{"compound": "tetragonal In3AgAs2S2", "space_group": "P-4m2, #115", "system": "point defect V(Ag)⁰", "method": "r²SCAN+rVV10", "change in net spin moment caused by a single vacancy [μB]": 0.00}
{"compound": "rock-salt TiN", "system": "point defect V(N)⁰", "method": "r²SCANh", "change in net spin moment caused by a single vacancy [μB]": 0.00}
{"compound": "cubic Zn7CdSe8", "space_group": "F-43m, #216", "system": "point defect V(Zn)⁰", "method": "r2SCAN meta-GGA", "change in net spin moment caused by a single vacancy [μB]": 0.83}
{"compound": "Ni15O16", "space_group": "R-3m", "system": "neutral O vacancy", "method": "r2SCAN meta-GGA", "change in net spin moment caused by a single vacancy [μB]": 2}
{"compound": "cubic Zn3Ta3N", "space_group": "Fd-3m, #227", "system": "point defect V(N)⁰", "method": "r2SCAN meta-GGA", "change in net spin moment caused by a single vacancy [μB]": 0.00}
{"compound": "rhombohedral NbZr2ScC4", "space_group": "R-3m, #166", "system": "point defect V(C)⁰", "method": "r2SCAN meta-GGA", "change in net spin moment caused by a single vacancy [μB]": 0.00}
{"compound": "rhombohedral InCdSbTe", "space_group": "R3m, #160", "system": "point defect V(Cd)⁰", "method": "r²SCAN+rVV10", "change in net spin moment caused by a single vacancy [μB]": 0.00}
{"compound": "tetragonal Pb4Se3S", "space_group": "P4/mmm, #123", "system": "point defect V(Pb)⁰", "method": "r²SCAN+rVV10", "change in net spin moment caused by a single vacancy [μB]": 0.00}